PtSn2S6 (R-3, #148), freestanding sheet, 2 monolayers
functional: sX-LDA
IP: 7.3 eV

Ga3PtBa(100) slab (I4mm, #107), film 6.7 angstroms in thickness
functional: PBEsol
surface energy γ: 0.9 J/m^2

ZnAgPtSc(110) slab (F-43m, #216), film 6.8 angstroms in thickness
functional: r2SCAN
surface energy γ: 1.2 J/m^2

C15 Cr2Nb (Fd-3m, #227), point defect Zr_Nb, 1/8 substitution
functional: PBEsol
DOS near E_F (about ±0.4 eV): 1.063 states/eV per atom

MnScSi, (100) slab, slab thickness of about 8 Å, indexed in the ordered cell, Mn atoms nearest the surface replaced with Fe
functional: SOGGA
computed VBM–CBM gap: 0.0 eV

IrFe3Sc2 (R-3m, #166), neutral point defect Ir_Fe, cell size N_atoms = 24
functional: PBEsol+DMFT
maximum dynamically screened moment of a d shell in the paramagnetic state: 1.547 Bohr magnetons
maximum short-time (τ = 0) d-shell moment: 2.249 Bohr magnetons

Li2HgSiSe4 (I-42m)
functional: LDA
conduction-band effective mass: 0.16 mₑ

LaY2Ni2Au2 (P-1)
functional: PBEsol
mean atomic volume: 21 Å3/atom

MnFe2Co3Ni6 (P2/m), Ag substituting for Fe, 1 in 4
functional: MACE-MPA-0 (machine-learned potential)
energy of substitution: 1.5 eV

TlCo2Se2(101) slab (I4/mmm, #139), film 3.6 angstroms in thickness
functional: HSE06
remark: doubtful
E_vac − E_F: 4.9 eV

TaMo5 (P-3m1), (10-10) surface, 3.9 Å film
functional: r2SCAN
DOS near E_F (about ±0.2 eV): 1.023 states/eV per atom

Ga3InP2As2(010) slab (Cm, #8), film 8.0 angstroms in thickness
functional: BLYP+D3
remark: doubtful: it includes the strain energy of another functional's geometry
surface energy γ: 0.8 J/m^2

InAgPd2Sc4(10-10) slab (R-3m, #166), film 5.5 angstroms in thickness
functional: r2SCAN
surface energy γ: 1.3 J/m^2

Sb2STe2 (R-3m), sheet, 2 layers
functional: TM
conduction-band effective mass: 0.10 mₑ

AlAg3La(100) slab (I4mm, #107), film 8.6 angstroms in thickness
functional: r2SCAN
surface energy γ: 1.0 J/m^2

RbO2, (100) film, about 10 Å thick
functional: PBEsol
E_vac − E_F: 3.8 eV